Formula & Space group & Method & Computed lowest direct bandgap [eV] \\
\hline
tetragonal K2HgF2 & #129 & HSE06 hybrid DFT & 2.17 \\
Cs3CoO3(O2) & P-1 & r2SCAN+U & 0.91 \\